Simulation summary

HSEsol gives a (1 0 0) slab of Sc$_5$Sb$_4$S (I4/mmm, No. 139) (t$_{film}$ = 4.0 Å) a computed band gap of 0.00 eV.
HSE06 gives a thin (100)-oriented layer of Nb$_2$In$_5$ (thickness: approx. 10 Å) a work function of 4.04 eV.
PBEsol predicts that AgGa$_7$ (Fm$\bar{3}$m, No. 225) (remark: doubtful) has a density of states within about 0.4 eV of the Fermi level of 0.403 states/eV per atom.
r2SCAN gives Ca$_6$SnSiNF (F$\bar{4}$3m, No. 216) an electron effective mass of 0.09 electron masses.
LDA gives Mn3Cr5Fe3Si5 (R3m) (remark: doubtful: it includes the strain energy of another functional's geometry) a formation energy of -0.28 eV per atom.
r²SCAN+SOC predicts that a neutral Ti-on-Ga antisite in Ti2Ga (I4/mmm) (27-atom cell, Ga-rich) has a formation energy of 1.84 eV.
r2SCAN gives NbRh (P4/mmm, No. 123) a density of states within about 0.2 eV of the Fermi level of 0.783 states/eV per atom and a mean Fermi velocity of 6.374 10⁵ m/s.
MACE-MPA-0 (machine-learned potential) gives a (1 0 1) slab of TiVAs (P4/nmm, No. 129) (t$_{film}$ = 9.5 Å) a surface energy of 2.03 J/m².
r2SCAN gives MgInSnBi (P4mm, No. 99) a formation energy of 0.00 eV per atom.
PBEsol predicts that Sb$_2$ScAlO$_6$ (R3m, No. 160) (remark: doubtful) has a hole mass (harmonic mean over directions) of 1.520 m_e.
PBEsol predicts that a (1 1 0) slab of Co$_2$AlSi (Fm$\bar{3}$m, No. 225) (t$_{film}$ = 5.9 Å) has a density of states within about 0.2 eV of the Fermi level of 0.631 states/eV per atom and a largest spin moment on one atom of 0.000 μB.
HSE06 gives the (100) surface of ScZrTi2P2 (I4mm) (5.5 Å film) a density of states within about 0.2 eV of the Fermi level of 0.771 states/eV per atom.
PET-OMat-S (machine-learned potential) gives a (11$\bar{2}$0) slab of Sc$_3$HfC$_2$Sb$_2$ (P3m1, No. 156) (t$_{film}$ = 8.4 Å) a surface energy of 1.41 J/m².
r2SCAN gives substitutional Cu on the Au site in Y$_3$Ru$_2$Au (P4/mmm, No. 123) (1-in-4 replacement) a lattice constant a of 3.426 Å, a lattice constant c of 10.51 Å, a mean distance from the doped site to its 14 nearest neighbours of 3.236 Å and a change in volume per atom of -0.780 %.
HSE06 predicts that Zr3MoSi2 (Pmc21) has a density of states within about 0.4 eV of the Fermi level of 0.500 states/eV per atom.
vdW-DF2 predicts that HfPtSe$_3$Te (Cm, No. 8) has a density of states within about 0.4 eV of the Fermi level of 0.212 states/eV per atom.
r²SCAN+SOC predicts that a neutral La-on-Pt antisite (4-fold site) in La2Pt3InGe4 (P-4m2) (30-atom cell, from the pure elements) (remark: doubtful: it includes the strain energy of another functional's geometry) has a formation energy of 2.16 eV.
HSEsol gives the (001) surface of BaNiSb (P213) (13.6 Å film) (remark: doubtful: it includes the strain energy of another functional's geometry) a surface energy of 0.66 J/m².
PBEsol predicts that WCu$_5$PtNi (I4mm, No. 107) has a formation energy of 0.18 eV per atom.
r²SCAN+SOC predicts that the (110) surface of BaPt3As (Cmcm) (10.9 Å film) has a work function of 3.49 eV.
HSE06 predicts that ordered Sr$_2$Mg$_{0.5}$Zn$_{0.5}$Sb$_{1.5}$As$_{0.5}$ (Cm, No. 8) has a formation energy of -1.04 eV per atom.
HSE06 predicts that substitutional Ni on the Si site (site 5 of 5) in SiC (P3m1, No. 156) (1-in-35 replacement) (remark: doubtful: it includes the strain energy of another functional's geometry) has a substitution energy of 4.70 eV.
MS-B86bl predicts that a (10$\bar{1}$0) slab of HfOsAs (P$\bar{6}$2m, No. 189) (t$_{film}$ = 22.5 Å) (remark: doubtful: it includes the strain energy of another functional's geometry) has a surface energy of 2.13 J/m².
LDA gives a neutral missing In atom in Hf$_5$In (P4/mmm, No. 123) (simulation box of 24 atoms) a density of states within about 0.4 eV of the Fermi level of 1.200 states/eV per atom.
r2SCAN gives Sb substituting for Si (site 2 of 2) in Pt4Ni2GeSi2 (Pm) (1 in 8) a substitution energy of 1.91 eV.
PET-MAD-S 1.6 (machine-learned potential) predicts that a (0 1 0) slab of Ti$_2$Mo$_2$CN (Imm2, No. 44) (t$_{film}$ = 6.3 Å) has a surface energy of 2.26 J/m².
HSE06 predicts that substitutional Y on the Sc site (site 2 of 5) in Sc$_2$Te$_3$ (P$\bar{1}$, No. 2) (1-in-16 replacement) (remark: doubtful: it includes the strain energy of another functional's geometry) has a substitution energy of -0.44 eV.
mBEEF predicts that Hf$_3$Ti$_3$TeS$_5$Se$_6$ (P31m, No. 157) (close dopant pair) (remark: doubtful: it includes the strain energy of another functional's geometry) has an interaction energy of the pair (negative for attraction) of 0.004 eV.
HSE06 predicts that substitutional Nb on the W site in WTi$_2$O$_6$ (C222, No. 21) (1-in-4 replacement) (remark: doubtful: it includes the strain energy of another functional's geometry) has a substitution energy of -3.08 eV.
r²SCAN+rVV10 predicts that In$_2$MnZr$_2$S$_6$ (C2/m, No. 12) (remark: not the ground state) has a largest spin moment on one atom of 4.434 μB.
LDA predicts that a sheet of Bi3Sb3S4Te5 (P1) (1 layer) has a hole mass (harmonic mean over directions) of 0.330 m_e.
rVV10 gives substitutional Br on the S site (site 6 of 8) in HfSn$_2$PtS$_8$ (P3m1, No. 156) (1-in-24 replacement) (remark: doubtful) a substitution energy of -0.06 eV.